Q: What does LAK on r2SCAN geometries give for an O atom (bonded to 3 Ga; 3.10 Å from the defect) at interstitial H (charge -1; as H on metal; nearest metals Ga at 1.8 Å, In at 2.0 Å, Ga at 2.9 Å, In at 2.9 Å and In at 3.0 Å) in amorphous InGaZnO4 (remark: such values missed their lab check; a learned potential made the glass; usually not the lowest form at this charge)?
A: The ¹⁷O quadrupolar coupling constant C_Q is 3.50 MHz.